First-principles data

## diamond cubic Si (Fd-3m), Bi on Si's site next to a vacancy of Si, charge +1, spin 1, about Cs symmetry, nucleus: Si with 4 Si at 2.36 to 2.37 Å, 3.83 Å from the atom with the most spin, mean of 2 alike
DD-PBE0 on HSE06 geometries results
remark: the ground state is unsure; the isotropic part lacks core polarization
Fermi-contact hyperfine coupling a for silicon-29: -9.49 MHz
b(²⁹Si) (A∥ = a + 2b): -1.97 MHz

## zinc-blende Si0.5Ge0.5, pair made of a phosphorus substitutional on germanium and an oxygen interstitial defect (P_Ge–O_i), an ordered alloy, charge 0, spin 1/2, about Cs symmetry, nucleus: Si with 1 P at 2.32 Å and 3 Ge at 2.37 to 2.41 Å, 2.32 Å from the atom with the most spin, mean of 2 alike
r2SCAN on HSE06 geometries results
remark: this charge is never the stable one; probably depends on the cell's size; sensitive to the k-mesh; the isotropic part lacks core polarization
Fermi-contact hyperfine coupling a for silicon-29: -67.4 MHz
b(²⁹Si) (A∥ = a + 2b): -5.88 MHz

## 4H-carborundum (P63mc, no. 186), pair made of an oxygen substitutional on carbon and a scandium substitutional on silicon (OC–ScSi), 4H polytype, charge 0, spin 1/2, on the hexagonal site of C and the quasi-cubic site of Si, about C1 symmetry, nucleus: Si with 4 C at 1.83 to 1.90 Å, 3.06 Å from the atom with the most spin
PBEsol on HSE06 geometries results
remark: the isotropic part lacks core polarization
Fermi-contact hyperfine coupling a for silicon-29: -22.7 MHz
b(²⁹Si) (A∥ = a + 2b): -0.81 MHz

## low quartz (silicon(IV) oxide), bismuth substitutional on silicon (BiSi), charge 0, spin 1/2, about C1 symmetry, nucleus: Si with 4 O at 1.59 to 1.63 Å, 1.62 Å from the atom with the most spin
DFT-HSE06 results
remark: the isotropic part lacks core polarization
Fermi-contact hyperfine coupling a for silicon-29: 8.86 MHz
b(²⁹Si) (A∥ = a + 2b): -1.24 MHz

## β-trisilicon tetranitride, rhodium interstitial defect (Rh_i), charge -2, spin 1/2, about C3h symmetry, nucleus: Si with 4 N at 1.72 to 1.74 Å, 6.05 Å from the atom with the most spin, mean of 6 alike
PBEsol on HSE06 geometries results
remark: this charge is never the stable one; the isotropic part lacks core polarization
Fermi-contact hyperfine coupling a for silicon-29: -4.05 MHz
b(²⁹Si) (A∥ = a + 2b): -0.05 MHz

## zircon-type hafnium(IV) silicate, pair made of a silicon-on-hafnium antisite defect and a silicon-on-hafnium antisite defect (SiHf–SiHf), charge +1, spin 1/2, about C1 symmetry, nucleus: Si with 4 O at 1.60 to 1.71 Å, part of the defect, 7.07 Å from the atom with the most spin
r2SCAN on HSE06 geometries results
remark: the isotropic part lacks core polarization
Fermi-contact hyperfine coupling a for silicon-29: 0.01 MHz
b(²⁹Si) (A∥ = a + 2b): -0.04 MHz